We ran rev-vdW-DF2 on orthorhombic Pd₃Sn [No. 59] (in the unit cell of Ag₃Sn) and found that its N(E) within ~0.2 eV of E_F is 0.448 states/eV per atom.
When tetragonal BaPdGaSi₂ [No. 107] is calculated with WC, the N(E) within ~0.2 eV of E_F is 0.320 states/eV per atom.
When tetragonal MgTiCuIn [No. 99] is calculated with AM05, the N(E) within ~0.2 eV of E_F is 0.789 states/eV per atom and the ⟨v_F⟩ is 2.700 10⁵ m/s.
We ran rMGGAC on NbPdSi [I4mm] and found that its N(E) within ~0.2 eV of E_F is 0.508 states/eV per atom and its ⟨v_F⟩ is 3.804 10⁵ m/s.
We ran AM05 on VTa2 [P-3m1] and found that its N(E) within ~0.2 eV of E_F is 1.524 states/eV per atom and its ⟨v_F⟩ is 3.175 10⁵ m/s.
We ran HSE06 on tetragonal Sc₃Pt₂Au [No. 123] and found that its N(E) within ~0.2 eV of E_F is 0.438 states/eV per atom.
When Lu2Zr2Ag [I4/mmm] is calculated with r2SCAN+SOC, the N(E) within ~0.2 eV of E_F is 1.222 states/eV per atom.
We ran LDA (VWN) on monoclinic BaAu₂Sn₂ [No. 11] (remark: doubtful) and found that its N(E) within ~0.2 eV of E_F is 0.488 states/eV per atom.
We ran WC on V3Nb3Ir2 [R32] and found that its N(E) within ~0.2 eV of E_F is 0.748 states/eV per atom.
We ran BEEF-vdW on tetragonal AgCu₈ [No. 139] ((001) in-plane biaxial strain of +2.4%, no out-of-plane cell relaxation) (remark: doubtful: the k-mesh, or the interpolation on it, may be too coarse) and found that its N(E) within ~0.2 eV of E_F is 0.304 states/eV per atom.
We ran BLYP on Ta3Co2In3 [P-62m] and found that its N(E) within ~0.2 eV of E_F is 0.543 states/eV per atom, its spin polarisation near the Fermi level is -18.27 % and its highest spin magnetic moment among all atomic sites is 0.734 Bohr magnetons.
We ran r2SCAN on tetragonal ordered NiGa₀.₅Al₀.₅ [No. 123] and found that its N(E) within ~0.2 eV of E_F is 0.390 states/eV per atom, its ⟨v_F⟩ is 7.233 10⁵ m/s, its polycrystalline shear modulus in the Voigt-Reuss-Hill approximation is 66.95 GPa, its polycrystalline Young's modulus (Hill) is 178.4 GPa, its C11 is 217.4 GPa and its C12 is 157.9 GPa.
We ran r2SCAN on rhombohedral Rh₂PtCoAl₄ [No. 166] and found that its N(E) within ~0.2 eV of E_F is 0.216 states/eV per atom, its spin polarisation near the Fermi level is 35.43 % and its highest spin magnetic moment among all atomic sites is 1.335 Bohr magnetons.
When CoNiP [P4/nmm] is calculated with PBEsol, the N(E) within ~0.2 eV of E_F is 0.245 states/eV per atom, the polycrystalline shear modulus in the Voigt-Reuss-Hill approximation is 80.61 GPa, the polycrystalline Young's modulus (Hill) is 216.2 GPa, the C11 is 330.6 GPa, the C12 is 161.2 GPa and the C13 is 154.9 GPa.
When orthorhombic Mg₂Pd₂Al [No. 71] is calculated with LAK, the N(E) within ~0.2 eV of E_F is 0.355 states/eV per atom.
We ran MS-B86bl on tetragonal CaNi₂As₂ [No. 139] (in the unit cell of CaRu₂As₂) and found that its N(E) within ~0.2 eV of E_F is 0.549 states/eV per atom.
When WSiC2 [Pmc21] is calculated with PBEsol, the N(E) within ~0.2 eV of E_F is 0.308 states/eV per atom, the polycrystalline shear modulus in the Voigt-Reuss-Hill approximation is 116.8 GPa, the polycrystalline Young's modulus (Hill) is 302.2 GPa, the polycrystalline Poisson's ratio ν (Hill average) is 0.293, the longitudinal sound velocity v_l (polycrystalline) is 6.672 km s⁻¹ and the transverse sound velocity v_t of the polycrystalline aggregate is 3.610 km s⁻¹.
When hexagonal Zr₃O [No. 182] is calculated with WC, the N(E) within ~0.2 eV of E_F is 0.728 states/eV per atom.
When YRhC2 [Amm2] (-1% uniaxial strain along [010]) is calculated with PBEsol, the N(E) within ~0.2 eV of E_F is 0.207 states/eV per atom, the strain energy is 0.905 meV atom⁻¹ and the σ_uniaxial (tensile > 0) is -2.261 GPa.
When rhombohedral Sc₄PdNi₂Cu [No. 166] ((101̄0) in-plane biaxial strain of +1%) is calculated with r2SCAN+rVV10, the N(E) within ~0.2 eV of E_F is 0.617 states/eV per atom, the strain energy is 1.937 meV atom⁻¹ and the mean in-plane stress σ_∥ (positive = tensile) is 1.806 GPa.
We ran TPSS on orthorhombic Ca₂CuO₃ (dicalcium cuprate) [No. 71] (uniaxially strained by +1.5% along [001]) and found that its N(E) within ~0.2 eV of E_F is 0.123 states/eV per atom.
We ran HSE06 on tetragonal SrSc₂In₃ [No. 123] (in the unit cell of CaSc₂In₃) and found that its N(E) within ~0.2 eV of E_F is 0.453 states/eV per atom.
When monoclinic AgBSe₂ [No. 12] is calculated with PBEsol, the N(E) within ~0.2 eV of E_F is 0.283 states/eV per atom.
When Ag2HgPbTe4 [I-42m] is calculated with r2SCAN, the N(E) within ~0.2 eV of E_F is 0.226 states/eV per atom.
When cubic TiNb₃ [No. 225] is calculated with r2SCAN, the N(E) within ~0.2 eV of E_F is 1.710 states/eV per atom, the ⟨v_F⟩ is 4.197 10⁵ m/s, the polarization-averaged intraband plasma energy is 7.652 eV and the directionally averaged resistivity–mean free path product is 4.204 10⁻¹⁶ Ω m².
We ran BEEF-vdW on tetragonal LuSc₂InN [No. 123] and found that its N(E) within ~0.2 eV of E_F is 0.487 states/eV per atom.
When tetragonal SrPtZn [No. 129] is calculated with r2SCAN, the N(E) within ~0.2 eV of E_F is 0.292 states/eV per atom, the polarization-averaged intraband plasma energy is 3.332 eV, the intraband plasma energy for polarisation parallel to the basal plane is 3.855 eV, the ω_p ∥ c is 1.894 eV, the directionally averaged resistivity–mean free path product is 30.83 10⁻¹⁶ Ω m² and the basal-plane resistivity scaling figure of merit (ρ_0λ) is 23.79 10⁻¹⁶ Ω m².
We ran PBEsol on tetragonal CuGeP₂ [No. 122] and found that its N(E) within ~0.2 eV of E_F is 0.484 states/eV per atom, its polycrystalline shear modulus in the Voigt-Reuss-Hill approximation is 19.58 GPa, its polycrystalline Young's modulus (Hill) is 54.92 GPa, its C11 is 103.9 GPa, its C12 is 96.56 GPa and its C13 is 79.50 GPa.
We ran AM05 on monoclinic Pd₅Sn [No. 12] ((010) in-plane biaxial strain of +1.5%) and found that its N(E) within ~0.2 eV of E_F is 0.756 states/eV per atom.
We ran HSE06 on tetragonal PdCo₈ [No. 139] ((001) in-plane biaxial strain of +3%) (remark: doubtful: it relaxed to a cell whose proportions differ from the given one's by over 8%) and found that its N(E) within ~0.2 eV of E_F is 0.452 states/eV per atom, its spin polarisation near the Fermi level is -58.38 %, its highest spin magnetic moment among all atomic sites is 2.190 Bohr magnetons, its strain energy is 15.19 meV atom⁻¹ and its mean in-plane stress σ_∥ (positive = tensile) is -11.69 GPa.
When orthorhombic NiAsS (nickel arsenic sulfide) [No. 31] is calculated with HISS, the N(E) within ~0.2 eV of E_F is 0.395 states/eV per atom.
When Pr2Zn2Al4SiGe [Amm2] is calculated with PBEsol, the N(E) within ~0.2 eV of E_F is 1.586 states/eV per atom, the spin polarisation near the Fermi level is 66.40 % and the highest spin magnetic moment among all atomic sites is 2.129 Bohr magnetons.